formula	space group	system	theory	result
tetragonal Sc2CuIn	P4/mmm, tetragonal	-	DFT-r2SCAN	in-plane ρλ product 12.43 10⁻¹⁶ Ω m²; (ρλ)_c 17.60 10⁻¹⁶ Ω m²
Cd2ScGe	P4/mmm	-	DFT-PBEsol	in-plane ρλ product 12.07 10⁻¹⁶ Ω m²; (ρλ)_c 14.87 10⁻¹⁶ Ω m²; Poisson's ratio (Voigt–Reuss–Hill average) 0.291; longitudinal wave velocity of the polycrystalline aggregate 4.221 km/s; polycrystalline shear wave velocity 2.291 km/s; Debye temperature derived from elastic moduli 283.6 K
trigonal NbGaN2	P3m1, trigonal	-	DFT-r2SCAN	in-plane ρλ product 17.03 10⁻¹⁶ Ω m²; (ρλ)_c 13.10 10⁻¹⁶ Ω m²
tetragonal AgIn2Au	I4mm, tetragonal	-	DFT-r2SCAN	in-plane ρλ product 10.60 10⁻¹⁶ Ω m²; (ρλ)_c 12.40 10⁻¹⁶ Ω m²
rhombohedral divanadium carbide (V2C)	R-3m, rhombohedral	at the lattice parameters of Mo2C	DFT-r2SCAN	in-plane ρλ product 17.26 10⁻¹⁶ Ω m²; (ρλ)_c 11.99 10⁻¹⁶ Ω m²
Ta2Sn	I4/mmm	-	DFT-PBEsol	in-plane ρλ product 17.56 10⁻¹⁶ Ω m²; (ρλ)_c 13.64 10⁻¹⁶ Ω m²
tetragonal ZrAuAl2	P4/mmm, tetragonal	-	DFT-r2SCAN	in-plane ρλ product 14.17 10⁻¹⁶ Ω m²; (ρλ)_c 11.20 10⁻¹⁶ Ω m²
SrZnPt2Sn	I-4m2	-	DFT-PBEsol	in-plane ρλ product 10.61 10⁻¹⁶ Ω m²; (ρλ)_c 16.47 10⁻¹⁶ Ω m²; Poisson's ratio (Voigt–Reuss–Hill average) 0.392; longitudinal wave velocity of the polycrystalline aggregate 3.538 km/s; polycrystalline shear wave velocity 1.490 km/s; Debye temperature derived from elastic moduli 181.7 K